Calculations on ScTiZnGa (F-43m) with r2SCAN yield an average QTAIM atomic volume of Sc of 11.5 Å^3, an average QTAIM atomic volume of Ti of 13.4 Å^3, an average QTAIM atomic volume of Zn of 20.0 Å^3 and an average QTAIM atomic volume of Ga of 23.2 Å^3.
With r²SCAN+rVV10, we obtain for C14H19NO3 (P21, no. 4) an electron band mass of 22.00 m_e.
Calculations on Ca2RhPd3Ge4 (P-4m2) with r2SCAN yield a bulk modulus B of 107 GPa.
With r²SCAN+rVV10, we obtain for the 119Sn Mössbauer spectrum of CsYSn2Cl8 (P-1) a Sn isomer shift δ (vs. CaSnO3 or SnO2) of 3.78 mm/s, a nuclear quadrupole splitting of Sn of 1.42 mm/s, a tin electric field gradient (Vzz) of -16.9 ×10²¹ V/m² and a Sn quadrupolar asymmetry parameter ηQ of 0.30.
With r2SCAN, we obtain for Cd2SiAs4 (Pnma, no. 62) a C44 of 21.5 GPa, a C55 of 22.9 GPa and a C66 of 17.6 GPa.
With r2SCAN, we obtain for Zr2Ag3Au2 (Cmmm, no. 65) a zirconium electric field gradient (Vzz) of 4.45 ×10²¹ V/m², a Zr quadrupolar asymmetry parameter ηQ of 0.84, an absolute value of the nuclear quadrupole coupling constant of zirconium of 18.9 MHz and a highest nuclear quadrupole resonance frequency of zirconium of 5.14 MHz.
With r²SCAN+U, we obtain for CrSbPoO6 (P-31c, no. 163) a volume of 12.3 A^3/atom.
Calculations on W6MoCr (Cmmm, no. 65) with r2SCAN yield a volume-normalised absorption cross-section of a small spherical particle in water over 400–700 nm of 10 μm²/μm³ and a volume-normalised absorption cross-section of a small spherical particle in water over 700–1350 nm of 4.4 μm²/μm³.
With r²SCAN+U shifted to the HSE06 gap, we obtain for TlMnF4·H2O (C2/c) a direct absorption onset at α = 1 μm⁻¹ of 4.57 eV, a calculated absorption onset relative to the band gap of 1.04 eV, a direct absorption onset at α = 10 μm⁻¹ of 6.55 eV, a direct absorption coefficient at 589 nm of 0.00 per μm and an ideal PCE at 0.5 μm absorber thickness (direct transitions only) of 0.4 %.
With r²SCAN+U, we obtain for Fr3Ce(PO4)2 (P-3m1, no. 164) a minimum P–O interatomic distance of 1.52 Å, a minimum Ce–O interatomic distance of 2.39 Å and a minimum Fr–O interatomic distance of 3.02 Å.
With r²SCAN+U, we obtain for NaNpSn2Cl8 (P-1, no. 2) a minimum Sn–Cl interatomic distance of 2.56 Å, a minimum Np–Cl interatomic distance of 2.76 Å and a minimum Na–Cl interatomic distance of 2.84 Å.
With r2SCAN, we obtain for SrMgAg4Al2 (R-3m, no. 166) an interband imaginary permittivity ε″ at 3 eV of 10 and an interband imaginary permittivity ε″ at 5 eV of 2.8.
Calculations on In3GaBi2 (Pmc21, no. 26) with r²SCAN+rVV10 yield a L* value of 89, a color coordinate a* of 1, a b* value of 0.00 and a C* of 1.
Calculations on Sc2CrZrS6 (R3, no. 146) with r2SCAN yield a chromium electric field gradient (Vzz) of -0.09 ×10²¹ V/m², a Cr quadrupolar asymmetry parameter ηQ of 0.00, an absolute value of the nuclear quadrupole coupling constant of chromium of 0.337 MHz, a highest nuclear quadrupole resonance frequency of chromium of 0.168 MHz, a zirconium electric field gradient (Vzz) of -0.62 ×10²¹ V/m² and a Zr quadrupolar asymmetry parameter ηQ of 0.00.
Calculations on Be2InO2(PO4) (C2/c, no. 15) with r2SCAN yield a splitting of the top two valence bands of 0.00 eV.
With r2SCAN, we obtain for TiNbSi2Sb2 (P4mm, no. 99) a ΔEf of -0.48 eV/atom.
Calculations on Ba2CrO5 (I4mm, no. 107) with r2SCAN yield a convex hull distance ΔE_hull of 96 meV/atom, an E_coh of 5.25 eV/atom and a density of 5.07 g cm⁻³.
With r2SCAN, we obtain for Zr4GeC2 (Cmcm) a germanium electric field gradient (Vzz) of 1.81 ×10²¹ V/m², a Ge quadrupolar asymmetry parameter ηQ of 0.32, an absolute value of the nuclear quadrupole coupling constant of germanium of 8.59 MHz, a highest nuclear quadrupole resonance frequency of germanium of 1.42 MHz, a carbon electric field gradient (Vzz) of -0.56 ×10²¹ V/m² and a C quadrupolar asymmetry parameter ηQ of 0.22.
Calculations on YAg3Cl6 (R-3, no. 148) with r²SCAN+rVV10 yield a volume of 24.6 A^3/atom.
Calculations on La3AlVSe7 (P63, no. 173) with r²SCAN+rVV10 yield a C11 of 90.8 GPa, a C12 of 26.0 GPa, a C13 of 46.1 GPa, a C33 of 62.8 GPa and a C44 of 34.2 GPa.
Calculations on LaCuZn2Ga (Imm2, no. 44) with r2SCAN yield a 5d-projected electron count per La site in the occupied bands of 2.5, a La 5d-band center vs. EF (occupied states) of -2.05 eV, a 4f-projected electron count per La site in the occupied bands of 0.2, a La 4f-band center vs. EF (occupied states) of -1.53 eV, a 3d-projected electron count per Cu site in the occupied bands of 9.7 and a Cu 3d-band center vs. EF (occupied states) of -3.12 eV.
With r²SCAN+rVV10, we obtain for Sr4GaAs4 (P42/nmc, no. 137) a L* value of 58, a color coordinate a* of -2, a b* value of -4 and a C* of 5.
Calculations on Y2Au4Zn (C2/m, no. 12) with r2SCAN yield a hyperbolic bandwidth of 0.00 eV and an average imaginary part of the interband relative permittivity (800–2500 nm) of 28.
With r2SCAN, we obtain for Pd6Ga2B (Fm-3m) a L* value of 85, a color coordinate a* of -1, a b* value of 11 and a C* of 11.